Calculated properties

According to r2SCAN+rVV10, a hafnium substitutional on magnesium (Hf_Mg) in magnesium zinc selenide MgZnSe2 (P-4m2, No. 115) (alloy with ordered site occupancies) has a hafnium Bader net charge at a total defect charge of +2 of 2.07 e, a hafnium Bader net charge at a total defect charge of +1 of 1.77 e and a hafnium Bader net charge at a total defect charge of 0 of 1.90 e.
According to r2SCAN with HSE06 band edges, an antimony substitutional on aluminum (Sb_Al) in normal spinel magnesium aluminium oxide (remark: the host's gap may be too narrow) has an ε(2-/0) − Ev of 6.23 eV and an Ec − ε(2-/0) of 0.95 eV.
According to rev-vdW-DF2//r2SCAN+rVV10, GeH4 on clean GaN(10-10) (coverage 1.01 per nm², reacted: split into GeH3 (on N) and H (on Ga), 1 Ge-H bond opened) (remark: not checked against measurements; other products may be lower) has a reaction energy for chemisorption from the gas, with reaction at the surface (negative = exothermic) of -1.83 eV.
According to LAK on r2SCAN geometries, InGaZnO4 (R3m) with H on 1% of the O sites (4.9×10²⁰ cm⁻³) (crystal with Ga and Zn in separate layers, periodic array of neutral dopants, site beside 1 Ga and 3 Zn, at the undoped r2SCAN lattice, no spin-orbit coupling) (remark: not checked against measurements) has a ΔE_VBM (doped minus undoped, host cores aligned) of -0.026 eV, a remaining spectral weight at the top of the valence band of 88 %, a percentage contribution of hydrogen to the valence band maximum (VBM) of 0.0 %, a change in CBM energy due to doping, with the host atom cores as reference of 0.058 eV, a fraction of spectral weight preserved at the conduction band edge of 97 % and a percentage contribution of hydrogen to the conduction band minimum (CBM) of 0.8 %.